DFT results

C16 copper dialuminide, Mg in dilute solid solution by r2SCAN meta-GGA (remark: it replaces Al) -> enthalpy of solution at saturation 0.45 eV, solute misfit volume 4.2 Å³ per solute atom